Computed values

monoclinic ZrO2, C(O)–Ca(Zr) pair, charge state -1, 3-fold coordinated O site, C1 symmetry / PBEsol at r2SCAN's lattice / length of the defect's C-O bond: 1.418 Å
amorphous gallium zinc oxide (1:1 Ga:Zn) with one O replaced by F, at the oxygen site bound to gallium at 1.83 and 1.84 Å and to zinc at 1.98 Å before defect formation / DD-PBE0 (remark: a learned potential made the glass; not checked against measurements; one site in one model; one of its charges may have a lower form; includes a lasting rearrangement of the glass) / Ec − ε(+/-): 0.34 eV
Cl-terminated Si0.5Ge0.5(100)-(2×1) (one Cl per dimer atom), reacted AlMe2Cl (split into CH3AlCl2 (with Cl from the slab, on Cl) and CH3 (on Si)), adsorbed at an areal density of 0.82/nm² / r2SCAN on r2SCAN+rVV10 geometries (remark: one random arrangement of the alloy; other products may be lower) / ΔVL on adsorption with respect to the adsorbate-free substrate: 0.08 eV
non-crystalline In-Ga oxide of metal composition In:Ga = 1:2, O atom (bonded to 2 In and 1 Ga; 3.47 Å from the defect) at an O vacancy (charge 0; the missing O was bonded to 2 In and 1 Ga; nearest metals Ga at 1.6 Å, In at 1.7 Å, In at 2.7 Å, In at 2.9 Å and Ga at 3.4 Å) / r²SCAN (remark: such values missed their lab check; a learned potential made the glass) / ¹⁷O NMR quadrupolar coupling parameter C_Q: 6.14 MHz / η (EFG): 0.25
4H-SiC, As(Si)–Cl(C) pair, 4H polytype, charge -1, spin 1/2, on the hexagonal site of C and the hexagonal site of Si, about C1 symmetry, nucleus: Cl with 2 Si at 2.12 to 2.40 Å, part of the defect, 2.4 Å from the atom with the most spin / HSE06 (remark: the isotropic part lacks core polarization; in a test radical the isotropic part was over 25% off the all-electron value) / isotropic part of the ³⁵Cl hyperfine interaction: 18.9 MHz / A_aniso(³⁵Cl) (A∥ = A_iso + 2A_aniso): 2.99 MHz
reaction Ni(CH2CHCH2)(Cp)* → Ni(cyclo[CCHCHCHCH])(CH2CHCH2)* + H* on Si-terminated NiSi2(111) precovered with 5.2 CH2CHCH2 per nm², supercell area of 1.15 nm² / RPBE//rev-vdW-DF2 (remark: the layer has a lower arrangement that the search missed; the saddle has no imaginary mode on a rigid slab; the surface itself rearranges; counts from the reactant's rearranged layer; the search may have missed a lower arrangement of the layer; a lower path may have been missed) / TS energy vs. gas-phase reactant: 3.39 eV
protonolysis reaction SiCl3OH(g) + H2O(g) → SiCl2(OH)2(g) + HCl(g) / transition-state theory with Eckart tunneling on ωB97M-V//ωB97X-D3(BJ) (remark: this method missed its lab check on rates; part of the path wasn't followed, so the barrier may be higher) / log10 of the fraction of collisions leading to reaction at 100 °C (high-pressure limit): -14.5 / log10 of the fraction of collisions leading to reaction at 200 °C (high-pressure limit): -12.6 / log10 of the fraction of collisions leading to reaction at 300 °C (high-pressure limit): -11.3 / log10 of the fraction of collisions leading to reaction at 400 °C (high-pressure limit): -10.3
layered hexagonal ZnO alloyed with Li and In (16.7% and 16.7% of the cation sublattice, respectively), flat layers imposed, relaxed lattice parameters and positions (zero stress), one Zn32Li8In8O48 SQS, no configurational averaging / r2SCAN+rVV10 (remark: not checked against measurements) / total energy difference with respect to the wurtzite phase: 43.0 meV per formula unit
rhombohedral BaTiO3 (space group #160), Mg(Ba) defect / r2SCAN with HSE06 band edges (remark: the carriers may be the host's own; a charge may not be stable; the host's gap is unsure; the carriers probably lie mostly on the host's atoms) / ε(2+/0) − Ev: 0.81 eV / Ec − ε(2+/0): 3.15 eV
Si3Ge (P-4m2 phase) in which phosphorus substitutes for 1.04% of the silicon (3.8×10²⁰ P atoms per cubic centimeter), ordered alloy, neutral-dopant supercell, site adjacent to 4 Si atoms, cell held at the pristine r2SCAN lattice, -42m point symmetry at the site, spin-orbit coupling omitted / r²SCAN (remark: the same calculation in HSE06 missed its lab check; another form is close in energy, and other methods may prefer it) / m*e,opt of the undoped host in the RBA at matched carrier density: 0.432 m_e / unscreened plasma energy of the undoped host in the rigid-band approximation at the same electron concentration: 1.10 eV
(111) face of bare platinum, ordered monolayer of the alcohol C8H18O (R-OH → RO* + ½ H2, R = octyl), 4.28 molecules/nm², 2 per cell / rev-vdW-DF2 / tail gauche bond count: 0 per cell / average number of bonds formed with the substrate: 1.5 per molecule / mean bond length between adsorbate O and surface Pt: 2.12 Å
reaction Al(N(CH3)2)3* + Ni(tmeda)Cl2* → Al(N(CH3)2)3Cl* + Ni(tmeda)Cl* on Al-terminated NiAl(100), tmeda: tetramethylethylenediamine / optB88-vdW//rev-vdW-DF2 (remark: the same calculation in rev-vdW-DF2 missed its lab check; a much lower path may exist) / transition-state energy relative to the separately adsorbed reactants: 2.17 eV